compound & space group & system & theory & remark & result \\
\hline
RuCo$_2$AlC & P4/mmm, no. 123 & - & PBEsol & - & density of states within about 0.4 eV of the Fermi energy 0.670 states/eV per atom; spin polarization P close to the Fermi level -14.97 %; maximum local spin moment 0.409 μB \\
ScHfRuIr & Imm2, no. 44 & - & HSE06 & - & density of states within about 0.4 eV of the Fermi energy 0.164 states/eV per atom \\
V3FeGaSe8 & R3m & - & PBEsol & - & density of states within about 0.4 eV of the Fermi energy 0.474 states/eV per atom; spin polarization P close to the Fermi level -16.18 %; maximum local spin moment 1.070 μB \\
PdWP$_2$ & P6$_3$/mmc, no. 194 & As on the P site (As$_{P}$), 1 in 16 & r2SCAN+SOC & - & density of states within about 0.4 eV of the Fermi energy 0.273 states/eV per atom \\
Ca$_4$Ir & Pm$\bar{3}$m, no. 221 & Co on the Ir site (Co$_{Ir}$), 1 in 8 & PBEsol & - & density of states within about 0.4 eV of the Fermi energy 0.700 states/eV per atom \\
SrAgSi & I-4m2 & Pd substituting for Ag, 1 in 10 & r²SCAN & - & density of states within about 0.4 eV of the Fermi energy 0.520 states/eV per atom \\
PdAg3 & P63/mmc & neutral Pd-on-Ag antisite, 24-atom cell & HSE06 & doubtful & density of states within about 0.4 eV of the Fermi energy 0.247 states/eV per atom \\
BaMgCu$_2$Si$_2$ & P$\bar{3}$m1, no. 164 & Zn on the Cu site (Zn$_{Cu}$), 25% Zn & LDA & - & density of states within about 0.4 eV of the Fermi energy 0.400 states/eV per atom \\
Ni$_3$PdPt$_4$Bi$_8$ & P$\bar{3}$m1, no. 164 & - & r²SCAN & - & density of states within about 0.4 eV of the Fermi energy 0.527 states/eV per atom; E$_{mix}$ (ref. NiPtBi$_2$ and PdPtBi$_2$, both P$\bar{3}$m1) 8.014 meV atom⁻¹ \\
ZrPd$_3$Ge$_2$ & Pmc2$_1$, no. 26 & Bi on the Ge site (Bi$_{Ge}$) (next to 8 Pd and 1 Zr), 1 in 8 & HSE06 & - & density of states within about 0.4 eV of the Fermi energy 0.371 states/eV per atom \\
Zr$_2$PtAu$_3$ & P4mm, no. 99 & Mo on the Zr site (Mo$_{Zr}$) (next to 6 Au and 4 Pt), 1 in 8 & optB88-vdW & - & density of states within about 0.4 eV of the Fermi energy 0.504 states/eV per atom; spin polarization P close to the Fermi level 1.98 %; net spin magnetisation per cell 0.609 μB; maximum local spin moment 0.839 μB \\
Y$_2$RuNi$_3$Si$_4$ & P$\bar{4}$m2, no. 115 & Ag on the Ni site (Ag$_{Ni}$) (4-fold site), 1 in 12 & BEEF-vdW & - & density of states within about 0.4 eV of the Fermi energy 0.412 states/eV per atom \\
Y$_2$AgSn & P4/mmm, no. 123 & - & HSE06 & - & density of states within about 0.4 eV of the Fermi energy 0.610 states/eV per atom \\
Ti$_3$MoSi$_4$ & Cmc2$_1$, no. 36 & Ge on the Si site (Ge$_{Si}$) (site 3 of 3), 12.5% Ge & PBEsol & - & density of states within about 0.4 eV of the Fermi energy 0.588 states/eV per atom \\
BaLaAs & Fmmm, no. 69 & - & HSEsol & - & density of states within about 0.4 eV of the Fermi energy 0.707 states/eV per atom \\
IrBi2O6 & Pc, No. 7 & tin replacing bismuth (site 2 of 2), 25% Sn doping & LDA & - & density of states within about 0.4 eV of the Fermi energy 0.430 states/eV per atom \\
RbO$_8$ & P$\bar{1}$, no. 2 & - & HSEsol & - & density of states within about 0.4 eV of the Fermi energy 0.193 states/eV per atom \\
Ag$_9$Ga$_2$Sn & P4/mmm, no. 123 & neutral vacant Ag site (Va$_{Ag}$) (site 4 of 4), 24-atom cell & r²SCAN & doubtful & density of states within about 0.4 eV of the Fermi energy 0.345 states/eV per atom \\
Y6Ge2SbSe3 & P-1 & neutral Sb-on-Se antisite (site 1 of 2), 36-atom cell & HISS & - & density of states within about 0.4 eV of the Fermi energy 0.130 states/eV per atom \\
RhPtNi$_2$Ge$_2$ & P4mm, no. 99 & neutral vacant Rh site (Va$_{Rh}$), 24-atom cell & LDA & - & density of states within about 0.4 eV of the Fermi energy 0.423 states/eV per atom \\
Zr$_{10}$Mo$_{10}$B$_2$C$_{13}$ & P$\bar{1}$, no. 2 & close pair & PBEsol & - & density of states within about 0.4 eV of the Fermi energy 0.440 states/eV per atom \\
Ti$_2$VMoC$_4$ & R3m, no. 160 & Nb on the Ti site (Nb$_{Ti}$) (site 1 of 2), 1 in 8 & r²SCAN & doubtful: the cells may differ in a second way, such as a distortion that only some of them made, so their differences needn't come from the stated change & density of states within about 0.4 eV of the Fermi energy 0.333 states/eV per atom \\
hexagonal ZrO & P-62m & Sc substituting for Zr (6-fold site), 11.1% Sc & HSE06 & - & density of states within about 0.4 eV of the Fermi energy 0.144 states/eV per atom \\
Pa$_3$P$_4$ & I$\bar{4}$3d, no. 220 & - & revTPSS & - & density of states within about 0.4 eV of the Fermi energy 1.310 states/eV per atom \\